DFT results

Formula & Space group & Case & Method & Remark & Energy of NH3's fragments side by side in r2SCAN [eV] \\
\hline
BaCe2O4 & Pnma & (001) surface & r²SCAN & on (001), N next to Ba, H to O & -0.38 \\
Ca2Ga2O5 (010) & Ima2 & - & r²SCAN & on (010), N next to Ga, H to O & -1.39 \\
Sr6Ga5N (10-14) & R-3c & - & r²SCAN & on (10−14), N next to Sr, H to Ga and Sr & -1.94 \\
Hf2MoTl (110) & Fm-3m & - & r²SCAN & on (110), next to Hf and Mo & -2.74 \\
ZnGa3 (111) & Pm-3m & - & r²SCAN & on (111), next to Ga and Zn & -0.24 \\
KBa2O (001) & Cmme & - & r²SCAN & on (001), N next to Ba, H to Ba and K & -1.54 \\
MnGa4 (110) & Im-3m & - & r²SCAN & on (110), N next to Ga, H to Mn & -0.61 \\
LaZn3In (110) & Cmme & - & r²SCAN & on (110), next to La and Zn & -0.94 \\
fluorite-type CoSi2 (111) & - & - & r²SCAN & on (111), N next to Co and Si, H to Co & -1.46 \\
ScZr2N3 (103) & Immm & - & r²SCAN & on (103), N next to Zr, H to N & -0.30 \\
Er5NiS4 (001) & I4/m & - & r²SCAN & on (001), next to Er and Ni & -2.49 \\
Hf2ZrAs & Cmcm & (130) surface & r²SCAN & on (130), next to Hf and Zr & -2.74 \\
Mg7Sn3O2 (010) & Cmmm & - & r²SCAN & on (010), N next to Mg and Sn, H to Sn & -0.24 \\
ZrInAl (001) & I41/amd & - & r²SCAN & on (001), next to In and Zr & -0.13 \\
ZrCo2B2 (001) & I4/mmm & - & r²SCAN & on the B side of (001), next to B and Co & -1.16 \\
Zr2CdIn3 (131) & Cmmm & - & r²SCAN & on (131), N next to In and Zr, H to Zr & -1.27 \\
Mn2Al5 (0001) & P63/mmc & - & r²SCAN & on the first side of (0001), N next to Al, H to Mn & -1.35 \\
Sr3Ni6As4P2 & Immm & (011) surface & r²SCAN & on (011), N next to Sr, H to P & 0.17 \\
ZrTa2N (001) & P4/nmm & - & r²SCAN & on (001), N next to Zr, H to N & -0.33 \\
ErMnGe & Pnma & (210) surface & r²SCAN & on (210), next to Er and Mn & -1.65 \\
Sc3In5 & Cmmm & (221) surface & r²SCAN & on (221), N next to Sc, H to In and Sc & -1.54 \\
HfTi2P (130) & Cmcm & - & r²SCAN & on (130), next to Hf and Ti & -3.17 \\
ZrNi2Si2 (103) & I4/mmm & - & r²SCAN & on (103), N next to Si and Zr, H to Ni and Zr & -1.04 \\
ordered Hf0.5Zr0.5C (10-14) & R-3m & - & r²SCAN & on (10−14), N next to Hf, H to C & -0.49 \\
Heusler Co2FeGe & Fm-3m & (110) surface & r²SCAN & on (110), next to Co and Fe & -0.74 \\
Co2AlB2 (111) & Cmmm & - & r²SCAN & on (111), N next to Al, H to B and Co & -0.28 \\
Mn2FeSi (110) & F-43m & - & r²SCAN & on (110), next to Fe and Mn & -1.19 \\
BaSrSb3 (101) & Pnna & - & r²SCAN & on (101), N next to Ba and Sr, H to Sb & 0.02 \\
Th5Pb3 (10-12) & P63/mcm & - & r²SCAN & on (10−12), N next to Th, H to Pb and Th & -1.76 \\
CaNiAl4 (010) & Cmcm & - & r²SCAN & on (010), next to Al and Ca & -1.30 \\
MgCoGe2 (010) & Cmcm & - & r²SCAN & on (010), N next to Mg, H to Ge and Mg & -0.76 \\
Ta4AlC3 (10-10) & P63/mmc & - & r²SCAN & on (10−10), N next to Ta, H to Al and Ta & -1.26 \\